DFT results

(10-10) 4H-silicon carbide surface, H-capped slab of thickness 10.7 Å | HSE06@PBE | electron affinity 2.03 eV
thortveitite (Sc2Si2O7) in C2/m, (110) surface, 5.1 Å film | GGA-PBE | electron affinity 3.28 eV
(11-20) rhombohedral ordered Hg0.5Zn0.5S surface in R3m, #160, slab thickness = 7.9 Å | LAK | electron affinity 4.29 eV
skippenite (Bi2Se2Te) in R-3m, #166, sheet, layer count 3 | PBE+D3(BJ) | electron affinity 4.82 eV